Calculated properties

transition-state theory on rev-vdW-DF2//r²SCAN+rVV10 predicts that the reaction Et2S → C2H5S* + C2H5* (Et2S = diethyl sulfide) on bare W(110) (1.13 nm² cell, gas at 10 Pa) (remark: this method missed its lab check on sticking probabilities; with estimated vibrations) has a log10[k(250 °C)/s⁻¹] for the adsorbed precursor state reacting of 5.7.
transition-state theory on ωB97M-V//r²SCAN+rVV10 gives the reaction Mo(CO)6 → MoC6O6(NH2)* (in which the surface's Si-N bond parts, with what it took from the surface in brackets) at a full inhibitor layer of butylamine (bound by BuNH2 → C4H11N*; 1.7 per nm²), less one molecule per cell, on a-Si3N4 with an areal density of 4.3 per nm² for NH2 and 4.3 per nm² for NH (in-plane cell area 1.16 nm², pressure of the gas 10 Pa) (remark: not checked against measurements; its edge-sharing tetrahedra may be unusually reactive; one patch of a glass that a learned potential made; the slab has a lower form; with estimated vibrations) a log10[k(250 °C)/s⁻¹] for the adsorbed precursor state reacting of -3.7.
transition-state theory on rev-vdW-DF2//r²SCAN+rVV10 predicts that the reaction SiMe2(nBu)(NMe2) → SiMe2(nBu)* + NMe2* (SiMe2(nBu)(NMe2) = butyl(dimethylamino)dimethylsilane) on amorphous Al2O3 with 7.2 OH per 100 Å² of surface (in-plane cell area 2.22 nm², pressure of the gas 10 Pa) (remark: this method missed its lab check on sticking probabilities; one patch of a glass that a learned potential made; the slab has a lower form; with estimated vibrations) has a log10[k(250 °C)/s⁻¹] for the adsorbed precursor state reacting of -2.4.
transition-state theory on HSE06-D3(BJ)//r²SCAN+rVV10 gives the reaction O-H* + MoOF4 → O-MoF4(OH)* on native cobalt oxide, modelled as wurtzite CoO(0001) with 5.7 bridging OH/nm² (in-plane cell area 1.40 nm², pressure of the gas 10 Pa) (remark: r2SCAN+rVV10 missed its lab check on sticking probabilities; a higher saddle may lie on the way; includes a rearrangement of the surface; other bonds change too; with estimated vibrations) a log10[k(250 °C)/s⁻¹] for the adsorbed precursor state reacting of -1.7.
transition-state theory on HSE06-D3(BJ)//r²SCAN+rVV10 gives the reaction O-[C3H9Si]* + Ru(EtCp)2 → O-Ru(EtCp)* + [C3H9Si]EtCp (Ru(EtCp)2 = bis(ethylcyclopentadienyl)ruthenium) at a full inhibitor layer of (dimethylamino)trimethylsilane (bound by SiMe3(NMe2) + H* → SiC3H9* + C2H7N; 2.8 per nm²), less one molecule per cell, on amorphous SiO2 with 4.1 OH per nm² (1.45 nm² cell, gas at 10 Pa) (remark: not checked against measurements; a higher saddle may lie on the way; from a constrained structure, not a true saddle; one patch of a glass that a learned potential made; the slab has a lower form; with estimated vibrations) a log10[k(250 °C)/s⁻¹] for the adsorbed precursor state reacting of -29.8.
transition-state theory on optB88-vdW//r²SCAN+rVV10 gives the reaction HfCl4 → HfCl3* + Cl* at a full inhibitor layer of trimethoxy(phenyl)silane (bound by SiPh(OMe)3 + H* → SiC8H11O2* + CH4O; 2.5 per nm²) on amorphous HfO2 with 6.7 OH per 100 Å² of surface (in-plane cell area 1.19 nm², pressure of the gas 10 Pa) (remark: not checked against measurements; an unconfirmed saddle; one patch of a glass that a learned potential made; with estimated vibrations) a log10[k(250 °C)/s⁻¹] for the adsorbed precursor state reacting of -6.4.
transition-state theory on optB88-vdW//r²SCAN+rVV10 gives the reaction [C5H7O2]* + Ru(tmm)(CO)3 → [C5H7O2]Ru(tmm)(CO)2* + CO (Ru(tmm)(CO)3 = tricarbonyl(trimethylenemethane)ruthenium) at a full inhibitor layer of acetylacetone (enol) (bound by Hacac → C5H7O2* + ½ H2; 3.4 per nm²) on clean (100)-oriented TiN surface (in-plane cell area 1.78 nm², pressure of the gas 10 Pa) (remark: not checked against measurements; from a constrained structure, not a true saddle; its electronic state is in doubt; with estimated vibrations) a log10[k(250 °C)/s⁻¹] for the adsorbed precursor state reacting of -38.6.
transition-state theory on rev-vdW-DF2//r²SCAN+rVV10 gives the reaction HfCpCl3 → Hf(C5H5)Cl2* + Cl* (HfCpCl3 = trichloro(cyclopentadienyl)hafnium) at a full inhibitor layer of acetylacetone (enol) (bound by Hacac → C5H7O2* + ½ H2; 2.7 per nm²) on bare Cu(111) (1.48 nm² cell, gas at 10 Pa) (remark: not checked against measurements; a higher saddle may lie on the way; the inhibitors move aside, over an unknown barrier; with estimated vibrations) a log10[k(250 °C)/s⁻¹] for the adsorbed precursor state reacting of 1.6.